Sc2MnIr3 (P-3m1) was studied in SCAN, where its D(E) averaged from about 0.2 eV below to about 0.2 eV above E_F equals 0.350 states/eV per atom, its spin polarization ratio near the Fermi energy equals 44.80 % and its largest atomic spin magnetic moment equals 3.995 μB. Within AM05, 4H-Ag (P6_3/mmc) is found to have a D(E) averaged from about 0.2 eV below to about 0.2 eV above E_F of 0.278 states/eV per atom and an average Fermi velocity of 13.56 10⁵ m/s. Cu5Sn (Cmmm) (at 12 GPa) was studied in PBEsol, where its D(E) averaged from about 0.2 eV below to about 0.2 eV above E_F equals 0.272 states/eV per atom. RhNiP (P4/nmm) was studied in r2SCAN, where its D(E) averaged from about 0.2 eV below to about 0.2 eV above E_F equals 0.123 states/eV per atom, its G_H equals 89.15 GPa, its modulus of elasticity (Hill average) equals 237.8 GPa, its C11 equals 313.5 GPa, its C12 equals 177.2 GPa and its C13 equals 186.2 GPa. Within r²SCAN+D3(BJ), Re3S3Se2Te (Cm) is found to have a D(E) averaged from about 0.2 eV below to about 0.2 eV above E_F of 0.324 states/eV per atom. WNbSi3C5 (P3m1) was studied in r2SCAN, where its D(E) averaged from about 0.2 eV below to about 0.2 eV above E_F equals 0.298 states/eV per atom. PdTe5 (C2/m) (+2% biaxial strain in the (001) plane, other dimensions held) was studied in PBEsol+SOC, where its D(E) averaged from about 0.2 eV below to about 0.2 eV above E_F equals 0.184 states/eV per atom. Within HSE12s, RhLi7 (Fm-3m) is found to have a D(E) averaged from about 0.2 eV below to about 0.2 eV above E_F of 0.345 states/eV per atom. Sc3Zn2Si4 (C2/m) was studied in PBEsol, where its D(E) averaged from about 0.2 eV below to about 0.2 eV above E_F equals 0.447 states/eV per atom. Within TM, Fe2PtPd2Ni2 (C2/m) is found to have a D(E) averaged from about 0.2 eV below to about 0.2 eV above E_F of 0.854 states/eV per atom, a spin polarization ratio near the Fermi energy of -71.16 % and a largest atomic spin magnetic moment of 3.039 μB. Ba4Rh2Au2CN (I4/mmm) was studied in WC, where its D(E) averaged from about 0.2 eV below to about 0.2 eV above E_F equals 0.322 states/eV per atom. Within rSCAN, MoTaS2Te2 (P-6m2) is found to have a D(E) averaged from about 0.2 eV below to about 0.2 eV above E_F of 0.668 states/eV per atom. CaPt2Au4 (I4/mmm) was studied in rev-vdW-DF2, where its D(E) averaged from about 0.2 eV below to about 0.2 eV above E_F equals 0.411 states/eV per atom. Within LDA, FeMn2TiO6 (R3) is found to have a D(E) averaged from about 0.2 eV below to about 0.2 eV above E_F of 0.535 states/eV per atom, a spin polarization ratio near the Fermi energy of -78.60 % and a largest atomic spin magnetic moment of 3.851 μB. Ir3Pt4Cu (P4/mmm) (on the lattice of Co3Pt4Cu) was studied in optB88-vdW, where its D(E) averaged from about 0.2 eV below to about 0.2 eV above E_F equals 1.224 states/eV per atom. Within HISS, SrY3Mg4 (P4/mmm) (on the lattice of SrCa3Mg4) is found to have a D(E) averaged from about 0.2 eV below to about 0.2 eV above E_F of 0.816 states/eV per atom. YGeTeO6 (P312) was studied in SOGGA11 (remark: doubtful: the average over energy may be far from the value at the Fermi level itself, and can even change the other way), where its D(E) averaged from about 0.2 eV below to about 0.2 eV above E_F equals 0.545 states/eV per atom. Within rVV10, SbBSe (R-3m) (+4.5% biaxial strain in the (0001) plane) is found to have a D(E) averaged from about 0.2 eV below to about 0.2 eV above E_F of 0.160 states/eV per atom, an energy difference ΔE with respect to the unstrained lattice of 34.89 meV/atom and a direction-averaged in-plane stress σ_ip (positive for tension) of 5.698 GPa. Rh3NiAl6 (Amm2) (at 12 GPa) was studied in vdW-DF-C09, where its D(E) averaged from about 0.2 eV below to about 0.2 eV above E_F equals 0.422 states/eV per atom. Within r²SCAN+rVV10, TaW6Co (P4/mmm) (on the lattice of TaW6Mo) is found to have a D(E) averaged from about 0.2 eV below to about 0.2 eV above E_F of 0.497 states/eV per atom, a spin polarization ratio near the Fermi energy of 8.76 % and a largest atomic spin magnetic moment of 1.826 μB. Within PBEsol+SOC, Lu2Pd3ZnSi4 (P-4m2) (remark: doubtful) is found to have a D(E) averaged from about 0.2 eV below to about 0.2 eV above E_F of 0.312 states/eV per atom. Within r2SCAN, SnSi4C (Imm2) (-1.2% biaxial strain in the (001) plane) is found to have a D(E) averaged from about 0.2 eV below to about 0.2 eV above E_F of 0.157 states/eV per atom, an energy difference ΔE with respect to the unstrained lattice of 3.190 meV/atom and a direction-averaged in-plane stress σ_ip (positive for tension) of -2.074 GPa. Within SCAN, CaCuO2 (P2_1/m) (at 2 GPa) is found to have a D(E) averaged from about 0.2 eV below to about 0.2 eV above E_F of 0.227 states/eV per atom. Within rev-vdW-DF2, Zr2WSi2 (P4/mbm) (+0.8% biaxial strain in the (001) plane) is found to have a D(E) averaged from about 0.2 eV below to about 0.2 eV above E_F of 0.341 states/eV per atom, an energy difference ΔE with respect to the unstrained lattice of 2.265 meV/atom and a direction-averaged in-plane stress σ_ip (positive for tension) of 2.673 GPa. Within PBEsol, Mo3Ru3AgAl (Pmm2) is found to have a D(E) averaged from about 0.2 eV below to about 0.2 eV above E_F of 0.956 states/eV per atom. BaPd3Ge (Imma) was studied in r2SCAN, where its D(E) averaged from about 0.2 eV below to about 0.2 eV above E_F equals 0.423 states/eV per atom, its G_H equals 27.47 GPa, its modulus of elasticity (Hill average) equals 74.49 GPa, its Hill-averaged Poisson ratio equals 0.356, its isotropic aggregate V_P equals 3.899 km/s and its speed of sound (shear waves, polycrystal) equals 1.846 km/s. Within r2SCAN, LuBiO2 (R-3m) (-1.5% uniaxial strain along [0001]) is found to have a D(E) averaged from about 0.2 eV below to about 0.2 eV above E_F of 0.112 states/eV per atom, an energy difference ΔE with respect to the unstrained lattice of 3.137 meV/atom and a stress along the uniaxial loading direction (positive for tension) of -3.643 GPa. TaWCo3 (Cc) was studied in r2SCAN, where its D(E) averaged from about 0.2 eV below to about 0.2 eV above E_F equals 0.716 states/eV per atom. Within WC, MgLaCu2Sb2 (P-3m1) is found to have a D(E) averaged from about 0.2 eV below to about 0.2 eV above E_F of 0.361 states/eV per atom. CoCu2Al2 (I4/mmm) was studied in PBEsol, where its D(E) averaged from about 0.2 eV below to about 0.2 eV above E_F equals 0.925 states/eV per atom, its spin polarization ratio near the Fermi energy equals -59.59 % and its largest atomic spin magnetic moment equals 1.575 μB. Within LAK, ZrCoNi2Al4 (P4/mmm) is found to have a D(E) averaged from about 0.2 eV below to about 0.2 eV above E_F of 0.453 states/eV per atom. Within r2SCAN, Ni2CuIn5 (Imm2) (at 16 GPa) is found to have a D(E) averaged from about 0.2 eV below to about 0.2 eV above E_F of 0.328 states/eV per atom.